Calculated properties

* InGaZnO4 quenched into the amorphous state at 3 K ps⁻¹, In atom (neighbours O at 2.08, 2.22, 2.29, 2.38 and 2.39 Å; H at 1.79 Å; nearest metal Ga at 3.02 Å; 1.79 Å from the defect) at interstitial H (charge -1; as H on metal; nearest metals In at 1.8 Å, Ga at 2.1 Å, Ga at 2.6 Å, Ga at 2.8 Å and Ga at 2.8 Å): LAK ΔSCF on r²SCAN geometries (remark: not checked against measurements; a learned potential made the glass; usually not the lowest form at this charge; includes a lasting rearrangement of the glass; without the cell's charged background, about 0.2 eV higher per unit of positive charge) core-level In 3d binding-energy shift (relative to its element's mean in the defect-free film) 0.09 eV
* diamond cubic Si, defect pair of indium on a lattice site and interstitial carbon, charge -1, atom: In with 5 Si at 2.54 to 3.06 Å, part of the defect: r²SCAN ΔSCF (remark: such values missed their lab check, which had only other elements; one k-point can split like atoms by about 0.3 eV) core-level In 3d binding-energy shift (relative to In on Si's site at charge -1) 0.46 eV, initial-state part of the In 3d shift (relative to In on Si's site at charge -1) 0.42 eV, final-state (screening) part of the In 3d shift (relative to In on Si's site at charge -1) 0.04 eV
* amorphous In-Ga-Zn oxide (In:Ga:Zn = 5:1:3), In atom (neighbours O at 2.15, 2.15, 2.17, 2.21, 2.22 and 2.44 Å; nearest metal In at 3.24 Å; 2.68 Å from the defect) at interstitial H (charge +1; as a hydroxyl; nearest metals Zn at 2.3 Å, In at 2.6 Å, In at 2.7 Å, In at 2.7 Å and Zn at 3.0 Å): HSE06 ΔSCF on r²SCAN geometries (remark: not checked against measurements; a learned potential made the glass; without the cell's charged background, about 0.2 eV higher per unit of positive charge) core-level In 3d binding-energy shift (relative to its element's mean in the defect-free film) 0.27 eV
* amorphous In-Zn oxide (In:Zn = 2:1), In atom (neighbours O at 2.09, 2.13, 2.20, 2.30 and 2.48 Å; H at 1.84 Å; nearest metal In at 3.18 Å; 1.84 Å from the defect) at an O vacancy holding one H (charge +1; as H on metal; the missing O was bonded to 4 In; nearest metals In at 2.1 Å, In at 2.2 Å, In at 2.6 Å, In at 3.0 Å and In at 3.5 Å): LAK ΔSCF on r²SCAN geometries (remark: not checked against measurements; a learned potential made the glass; without the cell's charged background, about 0.2 eV higher per unit of positive charge) core-level In 3d binding-energy shift (relative to its element's mean in the defect-free film) 0.05 eV
* amorphous In-Ga mixed oxide with a molar In-to-Ga ratio of 1:1, In atom (neighbours O at 2.04, 2.07, 2.08 and 2.10 Å; nearest metal Ga at 3.14 Å; 2.22 Å from the defect) at an O vacancy (charge +2; the missing O was bonded to 2 In and 1 Ga; nearest metals In at 2.2 Å, In at 2.4 Å, Ga at 2.8 Å, Ga at 3.1 Å and Ga at 3.4 Å): LAK ΔSCF on r²SCAN geometries (remark: not checked against measurements; a learned potential made the glass; includes a lasting rearrangement of the glass; without the cell's charged background, about 0.2 eV higher per unit of positive charge) core-level In 3d binding-energy shift (relative to its element's mean in the defect-free film) 0.63 eV
* amorphous mixed oxide of indium, gallium and zinc in the atomic proportions 1:3:2, In atom (with a share of the trapped electrons; neighbours O at 2.11, 2.19 and 2.33 Å; nearest metal Ga at 2.99 Å; 2.05 Å from the defect) at an O vacancy holding one H (charge -1; as H on metal; the missing O was bonded to 2 In and 1 Ga; nearest metals Ga at 1.8 Å, In at 1.8 Å, In at 2.0 Å, Ga at 3.2 Å and Ga at 3.2 Å): HSE06 ΔSCF on r²SCAN geometries (remark: not checked against measurements; a learned potential made the glass; it may ionize in a larger cell; metals trap two of the electrons, and in HSE06 such forms are almost never as stable as charge +1; without the cell's charged background, about 0.2 eV higher per unit of positive charge) core-level In 3d binding-energy shift (relative to its element's mean in the defect-free film) -1.10 eV
* amorphous In-Zn mixed oxide with a molar In-to-Zn ratio of 1:2, In atom (with a share of the trapped electrons; neighbours O at 2.12, 2.13, 2.22, 2.28 and 2.52 Å; nearest metal Zn at 2.67 Å; 1.97 Å from the defect) at an O vacancy (charge 0; the missing O was bonded to 2 In and 2 Zn; nearest metals In at 2.0 Å, Zn at 2.0 Å, Zn at 2.1 Å, In at 2.4 Å and Zn at 3.4 Å): LAK ΔSCF on r²SCAN geometries (remark: not checked against measurements; a learned potential made the glass; it may ionize in a larger cell) core-level In 3d binding-energy shift (relative to its element's mean in the defect-free film) -0.65 eV
* amorphous mixed oxide of indium, gallium and zinc in the atomic proportions 1:1:2, In atom (with a share of the trapped electrons; neighbours O at 2.11, 2.15, 2.42 and 2.63 Å; nearest metal Zn at 2.56 Å; 1.63 Å from the defect) at an O vacancy (charge 0; the missing O was bonded to 1 In and 3 Zn; nearest metals In at 1.6 Å, Zn at 1.8 Å, Zn at 2.3 Å, Zn at 2.4 Å and Ga at 3.6 Å): LAK ΔSCF on r²SCAN geometries (remark: not checked against measurements; a learned potential made the glass) core-level In 3d binding-energy shift (relative to its element's mean in the defect-free film) -0.10 eV
* amorphous In-Zn mixed oxide with a molar In-to-Zn ratio of 1:3, In atom (neighbours O at 2.10, 2.11, 2.16, 2.19 and 2.20 Å; nearest metal Zn at 2.95 Å), pristine, quenched model 1: LAK ΔSCF on r²SCAN geometries (remark: not checked against measurements; a learned potential made the glass) core-level In 3d binding-energy shift (relative to its element's mean in the defect-free film) 0.12 eV
* amorphous In-Ga mixed oxide with a molar In-to-Ga ratio of 1:2, In atom (neighbours O at 2.19, 2.21, 2.23, 2.28 and 2.30 Å; H at 1.87 Å; nearest metal Ga at 3.14 Å; 1.87 Å from the defect) at interstitial H (charge -1; as H on metal; nearest metals In at 1.9 Å, In at 1.9 Å, Ga at 2.7 Å, Ga at 2.8 Å and Ga at 3.3 Å): LAK ΔSCF on r²SCAN geometries (remark: not checked against measurements; a learned potential made the glass; usually not the lowest form at this charge; without the cell's charged background, about 0.2 eV higher per unit of positive charge) core-level In 3d binding-energy shift (relative to its element's mean in the defect-free film) 0.31 eV
* bixbyite In2O3, substitutional lithium impurity at the indium site, charge 0, on the In site with 6 O at 2.13 to 2.23 Å, atom: In with 5 O at 2.09 to 2.21 Å, 3.4 Å from the defect: PBEsol ΔSCF on r²SCAN geometries (remark: such values missed their lab check, which had only other elements) core-level In 3d binding-energy shift (relative to the same site in the perfect crystal) 0.14 eV, core-level In 3d binding-energy shift (relative to the mean over In's sites in the perfect crystal) 0.15 eV
* amorphous mixed oxide of indium, gallium and zinc in the atomic proportions 2:1:3, metal with a share of the trapped electrons at an O vacancy holding one H (charge -1; with two electrons trapped on metals): HSE06 ΔSCF on r²SCAN geometries (remark: not checked against measurements; a learned potential made the glass; without the cell's charged background, about 0.2 eV higher per unit of positive charge; some sites may ionize in a larger cell; some sites include a lasting rearrangement of the glass; most sites are probably less stable than at charge +1) core-level In 3d binding-energy shift (relative to its element's mean in the defect-free film, mean over 8 sites where that is In) -0.23 eV, core-level In 3d binding-energy shift (relative to its element's mean in the defect-free film, lowest of 8 sites where that is In) -0.52 eV, core-level In 3d binding-energy shift (relative to its element's mean in the defect-free film, highest of 8 sites where that is In) 0.09 eV
* amorphous In-Ga-Zn oxide (In:Ga:Zn = 5:1:6), In atom (with a share of the trapped electrons; neighbours O at 2.08, 2.16, 2.27 and 2.30 Å; nearest metal Ga at 2.85 Å; 1.77 Å from the defect) at an O vacancy (charge 0; the missing O was bonded to 1 In, 1 Ga and 2 Zn; nearest metals Ga at 1.7 Å, In at 1.8 Å, Zn at 1.9 Å, Zn at 2.8 Å and Zn at 2.9 Å): HSE06 ΔSCF on r²SCAN geometries (remark: not checked against measurements; a learned potential made the glass) core-level In 3d binding-energy shift (relative to its element's mean in the defect-free film) -0.81 eV
* amorphous In-Ga mixed oxide with a molar In-to-Ga ratio of 3:1, In atom (with a share of the trapped electrons; neighbours O at 2.13, 2.21, 2.29 and 2.49 Å; nearest metal In at 2.88 Å; 2.21 Å from the defect) at an O vacancy (charge 0; the missing O was bonded to 3 In and 1 Ga; nearest metals In at 1.9 Å, In at 2.2 Å, In at 2.5 Å, Ga at 3.1 Å and Ga at 3.5 Å): LAK ΔSCF on r²SCAN geometries (remark: not checked against measurements; a learned potential made the glass; it may ionize in a larger cell; includes a lasting rearrangement of the glass) core-level In 3d binding-energy shift (relative to its element's mean in the defect-free film) -0.45 eV
* amorphous mixed oxide of indium, gallium and zinc in the atomic proportions 1:2:1, In atom (with a share of the trapped electrons; neighbours O at 2.12, 2.12, 2.17 and 2.31 Å; nearest metal Ga at 2.56 Å; 1.72 Å from the defect) at an O vacancy (charge 0; the missing O was bonded to 1 In, 2 Ga and 1 Zn; nearest metals Ga at 1.6 Å, In at 1.7 Å, Ga at 2.1 Å, Zn at 2.5 Å and Zn at 3.6 Å): r²SCAN ΔSCF (remark: not checked against measurements; a learned potential made the glass) core-level In 3d binding-energy shift (relative to its element's mean in the defect-free film) -0.73 eV
* amorphous In-Ga oxide (In:Ga = 2:1), In atom (with a share of the trapped electrons; neighbours O at 2.08, 2.12 and 2.22 Å; nearest metal In at 2.79 Å; 1.71 Å from the defect) at an O vacancy (charge 0; the missing O was bonded to 3 In and 1 Ga; nearest metals In at 1.7 Å, In at 2.0 Å, Ga at 2.2 Å, In at 2.7 Å and Ga at 3.3 Å): LAK ΔSCF on r²SCAN geometries (remark: not checked against measurements; a learned potential made the glass; includes a lasting rearrangement of the glass) core-level In 3d binding-energy shift (relative to its element's mean in the defect-free film) -0.16 eV
* amorphous mixed oxide of indium, gallium and zinc in the atomic proportions 3:1:2, In atom (with a share of the trapped electrons; neighbours O at 2.18, 2.18, 2.25, 2.38 and 2.52 Å; nearest metal Zn at 3.23 Å; 5.09 Å from the defect) at interstitial H (charge -1; as a hydroxyl; nearest metals Ga at 2.5 Å, In at 2.8 Å, Zn at 2.8 Å, Zn at 3.2 Å and Ga at 3.3 Å): r²SCAN ΔSCF (remark: not checked against measurements; a learned potential made the glass; it may ionize in a larger cell; metals trap two of the electrons, and in HSE06 such forms are almost never as stable as charge +1; without the cell's charged background, about 0.2 eV higher per unit of positive charge) core-level In 3d binding-energy shift (relative to its element's mean in the defect-free film) -0.60 eV
* amorphous Al2O3/amorphous InGaZnO4 heterostructure, In atom (bonded to 6 O at 2.09 to 2.37 Å; 4.6 Å into the amorphous InGaZnO4 from the interface) in a stack: r²SCAN ΔSCF on HSE06 geometries (remark: atoms' shifts narrowly missed their lab check; one small model of the interface) core-level In 3d binding-energy shift (relative to the mean line inside the amorphous InGaZnO4) 0.22 eV
* amorphous In-Ga mixed oxide with a molar In-to-Ga ratio of 1:5, In atom (with a share of the trapped electrons; neighbours O at 2.18, 2.18, 2.23 and 2.42 Å; nearest metal Ga at 2.64 Å; 1.52 Å from the defect) at an O vacancy (charge 0; the missing O was bonded to 1 In and 2 Ga; nearest metals In at 1.5 Å, Ga at 1.8 Å, Ga at 2.5 Å, Ga at 3.4 Å and Ga at 3.7 Å): HSE06 ΔSCF on r²SCAN geometries (remark: not checked against measurements; a learned potential made the glass) core-level In 3d binding-energy shift (relative to its element's mean in the defect-free film) -0.10 eV
* amorphous mixed oxide of indium, gallium and zinc in the atomic proportions 2:1:2, In atom (with a share of the trapped electrons; neighbours O at 2.11, 2.18, 2.34 and 2.39 Å; nearest metal Ga at 2.70 Å; 2.01 Å from the defect) at an O vacancy (charge 0; the missing O was bonded to 3 In and 1 Ga; nearest metals Ga at 1.8 Å, In at 2.0 Å, In at 2.4 Å, In at 2.5 Å and Ga at 3.5 Å): HSE06 ΔSCF on r²SCAN geometries (remark: not checked against measurements; a learned potential made the glass) core-level In 3d binding-energy shift (relative to its element's mean in the defect-free film) -0.23 eV
* amorphous mixed oxide of indium, gallium and zinc in the atomic proportions 3:1:1, In atom (with a share of the trapped electrons; neighbours O at 2.06, 2.24 and 2.25 Å; nearest metal In at 2.89 Å; 4.09 Å from the defect) at interstitial H (charge -1; as a hydroxyl; nearest metals Zn at 2.3 Å, Zn at 2.5 Å, In at 2.5 Å, In at 2.8 Å and Ga at 3.0 Å): HSE06 ΔSCF on r²SCAN geometries (remark: not checked against measurements; a learned potential made the glass; metals trap two of the electrons, and in HSE06 such forms are almost never as stable as charge +1; includes a lasting rearrangement of the glass; without the cell's charged background, about 0.2 eV higher per unit of positive charge) core-level In 3d binding-energy shift (relative to its element's mean in the defect-free film) -0.56 eV
* amorphous mixed oxide of indium, gallium and zinc in the atomic proportions 4:1:1, In atom (with a share of the trapped electrons; neighbours O at 2.15, 2.15, 2.22 and 2.30 Å; nearest metal In at 2.98 Å; 1.91 Å from the defect) at an O vacancy (charge 0; the missing O was bonded to 4 In; nearest metals In at 1.7 Å, In at 1.9 Å, In at 2.4 Å, In at 2.7 Å and In at 3.5 Å): LAK ΔSCF on r²SCAN geometries (remark: not checked against measurements; a learned potential made the glass) core-level In 3d binding-energy shift (relative to its element's mean in the defect-free film) -0.26 eV
* amorphous mixed oxide of indium, gallium and zinc in the atomic proportions 2:1:1, In atom (with a share of the trapped electrons; neighbours O at 2.08, 2.23, 2.24 and 2.28 Å; nearest metal In at 2.78 Å; 2.01 Å from the defect) at an O vacancy holding one H (charge -1; as H on metal; the missing O was bonded to 3 In and 1 Zn; nearest metals In at 2.0 Å, In at 2.1 Å, Zn at 2.3 Å, In at 2.5 Å and Zn at 3.3 Å): r²SCAN ΔSCF (remark: not checked against measurements; a learned potential made the glass; it may ionize in a larger cell; metals trap two of the electrons, and in HSE06 such forms are almost never as stable as charge +1; includes a lasting rearrangement of the glass; without the cell's charged background, about 0.2 eV higher per unit of positive charge) core-level In 3d binding-energy shift (relative to its element's mean in the defect-free film) -0.36 eV
* amorphous In-Zn mixed oxide with a molar In-to-Zn ratio of 1:1, In atom (with a share of the trapped electrons; neighbours O at 2.08, 2.18, 2.33 and 2.57 Å; nearest metal Zn at 2.82 Å; 3.64 Å from the defect) at interstitial H (charge -1; as a hydroxyl; nearest metals Zn at 2.4 Å, Zn at 2.4 Å, Zn at 2.5 Å, In at 2.7 Å and In at 3.0 Å): HSE06 ΔSCF on r²SCAN geometries (remark: not checked against measurements; a learned potential made the glass; it may ionize in a larger cell; metals trap two of the electrons, and in HSE06 such forms are almost never as stable as charge +1; without the cell's charged background, about 0.2 eV higher per unit of positive charge) core-level In 3d binding-energy shift (relative to its element's mean in the defect-free film) -0.66 eV